At the r²SCAN level, a Zn atom (bonded to 4 O at 1.92 to 2.06 Å) in amorphous ternary oxide containing gallium and zinc in a mole ratio of 1 to 2 (melt-quench model no. 6, without defects) (remark: such values missed their lab check; a learned potential made the glass) shows a quadrupole coupling C_Q of ⁶⁷Zn of 18.6 MHz and a field-gradient asymmetry η of 0.42.

According to r2SCAN ΔSCF on r2SCAN+rVV10 geometries, a surface Al atom (bonded to 3 N, and to Cl of the adsorbate; 1.5 Å below the adsorbate-free surface's top heavy atom) beside reacted BCl3 (split into BCl2F (with F from the slab, with no bond to the surface) and Cl (on Al)) on AlN(10-10), with one F on each top Al and one H on each top N (θ = 1.08 nm⁻²) (remark: its lab check passed, but had no case like this; its calibration, in a metal, may not carry over; other products may be lower) has a core-level Al 2p3/2 binding energy (from the vacuum level of the adsorbate-free surface, calibrated to one measured line) of 80.36 eV.

According to r²SCAN, Au at the N position in diniobium nitride (#162) (most stable of the symmetry-inequivalent sites) has a Bader charge of Au of -1.67 e, a magnetic moment of Au of 0 μB, a relaxation volume of 23.3 Å³, a shortest Au-Nb distance of 2.53 Å and a shortest Au-N distance of 3.16 Å.

At the ωB97M-V/SMD//B3LYP-D4 with no outer waters level, [Sn(C2H3N3)2(H2O)3]²⁺ in aqueous solution (roughly square pyramidal, singlet, ligand bound by 2 ring N, protonated at ring N ×2; ligand, in any protonation state: 1,2,4-triazole) shows a lowest Wiberg bond order from Sn to the ligand's ring N of 0.38, a highest Wiberg bond order from Sn to the ligand's ring N of 0.43, a lowest Wiberg bond order from Sn to water of 0.14 and a highest Wiberg bond order from Sn to water of 0.27.

At the DD-PBE0 on HSE06 geometries level, a native O interstitial adjacent to Ti at the Hf position in monoclinic hafnium dioxide (#14) (charge -1, spin 1/2, about C1 symmetry, nucleus: O with 3 Hf at 2.04 to 2.15 Å, 2.53 Å from the atom with the most spin) (remark: this charge is never the stable one) shows an isotropic ¹⁷O hyperfine coupling a of -7.40 MHz, an axial ¹⁷O hyperfine coupling b (A∥ = a + 2b) of -5.82 MHz, a quadrupole coupling eQVzz/h of ¹⁷O of 0.98 MHz and a net spin on the atom (in its Voronoi cell) of 0.032 electrons.

At the r²SCAN level, a Zn atom (neighbours O at 1.94, 1.95 and 1.99 Å; H at 1.80 Å; nearest metal Zn at 2.92 Å; 1.8 Å from the defect) at an O vacancy holding one H (charge -1; as H on metal; the missing O was bonded to 2 In and 2 Zn; nearest metals Zn at 1.8 Å, In at 1.8 Å, Zn at 2.3 Å, In at 2.3 Å and Zn at 3.3 Å) in amorphous ternary oxide containing indium and zinc in a mole ratio of 2 to 1 (remark: not checked against measurements; a learned potential made the glass; the structure isn't a minimum in HSE06; it may ionize in a larger cell; metals trap two of the electrons, and in HSE06 such forms are almost never as stable as charge +1; without the cell's charged background, about 0.2 eV higher per unit of positive charge; with the core hole its sign may differ) shows an initial-state Zn 1s binding-energy shift (relative to its element's mean in the defect-free film) of 0.59 eV and an initial-state Zn 1s binding-energy shift (relative to the same atom without the defect) of 0.67 eV.

At the r²SCAN level, an ordinary Al–O bond near the interface between the Al2O3 film and the Si(001) surface (1.8 Å into the amorphous Al2O3 from interface 1, the upper (001) face of Si against Al2O3, total charge 0, reaction: Al-O + H2O → Al-OH + H-O) (remark: one path at one site in one model; an end point may not be fully relaxed; more than one step, with one saddle converged; the path dips below its start; only H's modes are counted, with one too many at the saddle; not checked against measurements) shows a zero-point correction to the forward barrier (with hydrogen) of -0.025 eV, a zero-point correction to the forward barrier (with deuterium) of -0.017 eV, a zero-point correction to the reverse barrier (with hydrogen) of 0.006 eV, a zero-point correction to the reverse barrier (with deuterium) of 0.005 eV, a zero-point correction to the reaction energy (with hydrogen) of -0.031 eV and a zero-point correction to the reaction energy (with deuterium) of -0.022 eV.

According to CCSD(T)//ωB97X-D3(BJ), the vapor-phase conversion of SnCl2 and AlH(CH3)2 into SnHCl and Al(CH3)2Cl by exchange of ligands (remark: not checked against measurements) has a reaction enthalpy at 298 K of -24.4 kJ/mol.

According to r2SCAN+rVV10, N diffusion along the coincidence interface of Ir(111) with two sheets of graphene (matched at 13:16 surface cells, rotated by 13.9°, graphene strained by -0.5% and -0.5%) (remark: the same calculation in r2SCAN missed its lab check; an idealized interface) has an energy of the substitutional N above the most stable state of N there of 1.41 eV and an energy of the interstitial N above the most stable state of N there of 0.00 eV.

According to r2SCAN+rVV10, a surface Si atom (bonded to 4 Ni and Si, and to Ti and I of the adsorbate; level with the adsorbate-free surface's top heavy atom) beside intact adsorbed TiI4 on NiSi(010) (clean surface, Pnma indexing, b = shortest axis) (θ = 0.89 nm⁻²) (remark: the thin slab distorts; the surface is metastable, as it has a lower form; partly dissociated, with a bond stretched by over 18%; at best metastable, as a reacted form is lower) has a shortest bond length Si-Ni of 2.26 Å, a longest bond length Si-Ni of 2.44 Å, a bond length Si-Si of 2.44 Å, a bond length Si-Ti (to the adsorbate) of 2.65 Å and a bond length Si-I (to the adsorbate) of 2.75 Å.

According to r2SCAN+rVV10, the etch step (*Ge)(*GeH)2GeH + Cl2(g) → (*Ge)(*GeH)GeHCl + *GeHCl (Cl2 breaking the Ge-Ge chain bond) on Ge(110), with one H on each top Ge atom (1.36 nm² cell) has a zero-point correction to the reaction energy (from the separated reactants to the product) of 0.06 eV.

According to B3LYP-D4/C-PCM with 12 explicit outer waters, [Cr(C6H6O7)(H2O)4]+ in water (octahedral, quartet, ligand bound by 1 alcohol O and 1 carboxyl O, protonated at carboxyl O ×2; ligand, in any protonation state: citrate) has a mean bond length from Cr to the ligand's alcohol O of 1.901 Å, a mean bond length from Cr to the ligand's carboxyl O of 1.964 Å, a mean bond length from Cr to water of 2.026 Å, a number of hydrogen bonds donated to the outer waters of 8 and a number of hydrogen bonds accepted from the outer waters of 4.

At the r2SCAN+rVV10//rev-vdW-DF2 level, the deposition of solid W from one WOCl4(g) and 2 Al(CH3)3(g), releasing 2 Al(CH3)Cl2(g), CO(g) and 3 CH4(g) (remark: this method missed its lab check, putting depositions too far uphill) shows an electronic reaction energy of -3.17 eV, a reaction free energy with each gas at 1 bar (200 °C) of -4.86 eV, a reaction free energy with each gas at 1 bar (300 °C) of -5.19 eV and a reaction free energy with each gas at 1 bar (400 °C) of -5.53 eV.

At the RPBE on r2SCAN geometries level, Pd diffusing by the vacancy mechanism in Ni2Al3 (#164) (on the Ni sublattice, in a pair with one Ni vacancy) (remark: not checked against measurements) shows a solute-vacancy binding energy (positive if they attract) of 0.04 eV.

At the rev-vdW-DF2 on r2SCAN+rVV10 geometries level, the reaction As-Se + HCl → As-Cl + H-Se of one molecule with one As-Se bond in a-As2Se3 (at one 2.43 Å bond selected for low transition-state and product energies, attacked As coordinated by 3 Se, leaving Se by 2 As, As–Se–As angle 88°) (remark: not checked against measurements; a learned potential made the glass) shows an energy of the molecule beside the bond before it reacts (relative to the free gas and the empty glass) of -0.13 eV.

According to r²SCAN, Au migration by the interstitial mechanism in WC (P-6m2) has a Bader charge of Au (at the transition state) of -0.59 e, a magnetic moment of Au (at the transition state) of 0 μB, a relaxation volume (at the transition state) of 23.5 Å³, a shortest Au-C distance (at the transition state) of 2.07 Å and a shortest Au-W distance (at the transition state) of 2.32 Å.